According to r2SCAN+rVV10, Ca2RhIn (space group Cm, monoclinic) has a plasma frequency of 3.71 eV, a square root of the mean-square Fermi velocity of 4.84 ×10⁵ m/s, a ρλ of 18.6 ×10⁻¹⁶ Ω m², a smallest principal plasma frequency of 2.43 eV, a maximum plasma energy ħω_p of 4.48 eV and a ρλ along the most favorable axis of 14.3 ×10⁻¹⁶ Ω m². At the r2SCAN meta-GGA level, Ti6RuSb2 (space group P-62m, hexagonal) shows an occupation n_3d per Ti atom of 3.0, a centre of gravity of the occupied Ti 3d states with respect to the Fermi energy of -1.52 eV, an occupation n_4d per Ru atom of 7.3, a centre of gravity of the occupied Ru 4d states with respect to the Fermi energy of -2.88 eV, an occupation n_5s per Sb atom of 1.5 and a centre of gravity of the occupied Sb 5s states with respect to the Fermi energy of -10.47 eV. According to r2SCAN+rVV10 shifted to the HSE06 gap, Ba2GeP2 (space group P21/c) has a long-wavelength limit of the optical refractive index n_∞ of 3.15, an ε_∞ of 9.93, a refractive index at 589 nm of 3.48, a zero-frequency electronic birefringence Δn(0) of 0.348, a birefringence at a wavelength of 589 nm of 1.667 and a threshold energy for direct absorption of 1 per micrometer of 1.22 eV. At the HSE06 hybrid DFT level, Pt2CuAu (space group C2/m, monoclinic) shows a calculated bandgap of 0.00 eV. At the r2SCAN meta-GGA level, Zr3InN (space group P-1, triclinic) shows a total magnetic moment per atom of 0.10 μ_B/atom. At the r2SCAN+U level, Na2PbPuI8 (space group P2/m, monoclinic) shows a V/N of 42.9 A^3/atom. According to r2SCAN+rVV10, HgVSe2 (space group P6_3/mmc, hexagonal) has an E_form of -0.62 eV atom⁻¹. At the r2SCAN meta-GGA level, Ba6Au5 (space group Immm) (remark: metallic, and in good metals electrons carry most of the heat) shows a Pugh's ratio B/G of 2.42, a speed of longitudinal sound waves of 2.45 km/s, a transverse acoustic velocity of 1.27 km/s, a Debye velocity of 1.42 km/s, a Debye temperature T_D of 129 K and a κ_min of 0.26 W m⁻¹ K⁻¹. At the r2SCAN meta-GGA level, Ti2Pt3Cu4 (space group C2/m, monoclinic) shows a Re ε_r at 633 nm wavelength of 11 and an imaginary part of the dielectric function at 633 nm of 32. According to r2SCAN meta-GGA, FeNi4Zn (space group C2/m, monoclinic) has an electronic DOS at the Fermi energy of 0.89 per eV per atom. At the r2SCAN meta-GGA level, Sr2Ag12Ga5 (space group R-3m, rhombohedral) shows an E_form of -0.16 eV atom⁻¹. According to r2SCAN meta-GGA, BaPd2Zn (space group Pmmn) has a minimum palladium–zinc bond distance d_min of 2.59 angstrom and a minimum barium–palladium bond distance d_min of 3.24 angstrom. According to r2SCAN+rVV10, Ba4RhI2Cl (space group P2/m, monoclinic) has an interband part of Im ε(ω) at a photon energy of 3 eV of 4.6 and an interband part of Im ε(ω) at a photon energy of 5 eV of 2.6. According to r2SCAN+rVV10, Sr3Ir (space group Cmcm, orthorhombic) has a mean Bader effective charge Q_B of Sr of 0.91 e and a mean Bader effective charge Q_B of Ir of -2.72 e. At the r2SCAN meta-GGA level, Ti4CoAg (space group P4/mmm) shows an E_form of -0.16 eV atom⁻¹. According to r2SCAN meta-GGA, La2Sc (space group C2/m, monoclinic) has a logarithmic volume derivative of the magnetic moment of 1.40 and a bulk modulus under hydrostatic loading of 28.7 GPa.